## CaCu2P2 (I4/mmm)
N12 results
density of states within about 0.4 eV of the Fermi energy: 0.288 states/eV per atom

## PbSn2NbTi2Zr3 (No. 38)
OFR2 results
remark: doubtful: it includes the strain energy of another functional's geometry
enthalpy of mixing ΔH_mix from the P-62m end members Zr3Ti3Sn2Pb and Zr3Nb3Sn2Pb: -19.18 meV/atom

## SnInBr3(11-20) (No. 161), 4.0 Å thin film
DFT-r2SCAN results
IP: 5.92 eV

## AgAuC4N4 (No. 13), selenium atom occupying a nitrogen lattice site (Se(N)) (site 2 of 2), 1-in-16 replacement
DFT-r2SCAN results
total magnetic moment per cell: 1 μ_B
maximum local spin moment: 0.195 μ_B

## NiCoFeMn(100) (No. 119), 5.2 Å thin film
HSEsol results
computed energy gap: 0.00 eV

## LaMgSi2 (No. 141)
vdW-DF results
remark: doubtful: it includes the strain energy of another functional's geometry
formation energy per atom: -0.51 eV atom⁻¹

## PtFe2, slab cut parallel to the (001) plane, approximately 11 Å thick, with Co on the outermost Fe sites
DFT-r2SCAN results
density of states within about 0.2 eV of the Fermi energy: 0.701 states/eV per atom
spin polarisation of the electronic states near the Fermi level: -57.08 %
maximum local spin moment: 3.151 μ_B

## Cu4Au5(001) (No. 139), 5.5 Å thin film
DFT-r2SCAN results
remark: doubtful: the k-mesh, or the interpolation on it, may be too coarse
electron work function: 4.68 eV

## TiHf2Te6, neutral missing hafnium atom (v(Hf)) in a sheet, simulation box of 27 atoms
BLYP results
electron work function: 4.98 eV

## GaNi2Mg(110) (No. 123), 4.1 Å thin film
DFT-r2SCAN results
electron work function: 4.29 eV

## CoLaPoO6(11-20) (No. 149), 10.4 Å thin film
HISS results
IP: 7.10 eV

## Sn2Si3 (No. 119), neutral antisite tin on the silicon sublattice (Sn(Si)) (site 2 of 3), simulation box of 30 atoms
SOGGA11 results
computed occupied-unoccupied gap: 0.000 eV

## AuCuBaP4 (No. 43)
DFT-PBEsol results
remark: doubtful: the gap is so narrow that the bands may be inverted
me*: 0.23 m_e

## CuAl (No. 11)
DFT-r2SCAN results
shortest interatomic distance: 2.455 Å

## trigonal InNa3Cl6(0001), 18.5 Å thin film
DFT-r2SCAN results
IP: 8.67 eV

## Bi5Pd6AsSb2 (No. 1), closely spaced impurity pair
DFT-PBEsol results
remark: doubtful: the cells may differ in a second way, such as a distortion that only some of them made, so their differences needn't come from the stated change
pair binding energy (negative = bound): -0.357 eV